First-principles data

Compound	Symmetry	System	Theory	Mean atomic volume [A^3/atom]
InGaS3	P61	(0001)-plane biaxial strain: +2%	PBEsol	24.0